Computed values

[r²SCAN+rVV10] monoclinic LiNb(AsO₄)₂ (space group C2/m, monoclinic): total magnetic moment per atom = 0.00 Bohr magnetons per atom
[r2SCAN meta-GGA] CsH2PO4 (space group P21): total magnetic moment per atom = 0.00 Bohr magnetons per atom
[DFT (PBE)] rhombohedral elemental selenium (space group R3̄m, rhombohedral): total magnetic moment per atom = 0.00 Bohr magnetons per atom
[HSE06 hybrid DFT] Ca6Ti6GeF40 (space group C2/m): total magnetic moment per atom = 0.00 Bohr magnetons per atom
[DFT (PBE)] cubic YSn₃: total magnetic moment per atom = 0.00 Bohr magnetons per atom
[r²SCAN+rVV10] trigonal Ca₂SnBr₆ (space group P3̄m1, trigonal): total magnetic moment per atom = 0.00 Bohr magnetons per atom
[DFT (PBE)] tetragonal PrSmMg₂Ag₄ (space group P4/mmm, tetragonal) (remark: 4f moments left out): total magnetic moment per atom = 0.00 Bohr magnetons per atom
[r²SCAN+rVV10] Ac2MgSb4 (space group Pm): total magnetic moment per atom = 0.00 Bohr magnetons per atom
[r2SCAN meta-GGA] monoclinic Na₂MgF₄ (space group P2₁/c, monoclinic): total magnetic moment per atom = 0.00 Bohr magnetons per atom
[r2SCAN meta-GGA] hexagonal CaCo₅ (space group P6/mmm, hexagonal): total magnetic moment per atom = 1.45 Bohr magnetons per atom
[r2SCAN meta-GGA] Rb4NiO3 (space group Cc): total magnetic moment per atom = 0.25 Bohr magnetons per atom
[r²SCAN+rVV10] rhombohedral Na₄CuF₅ (space group R3̄m, rhombohedral): total magnetic moment per atom = 0.00 Bohr magnetons per atom
[r2SCAN meta-GGA] tetragonal BeHF (space group P4̄, tetragonal): total magnetic moment per atom = 0.00 Bohr magnetons per atom
[HSE06 hybrid DFT] RbCuC2 (space group P63/mmc): total magnetic moment per atom = 0.00 Bohr magnetons per atom
[HSE06 hybrid DFT] monoclinic YBiWO₆ (space group C2/m, monoclinic): total magnetic moment per atom = 0.00 Bohr magnetons per atom
[r²SCANh] cubic ScWCl₆ (space group Fm3̄m, cubic): total magnetic moment per atom = 0.00 Bohr magnetons per atom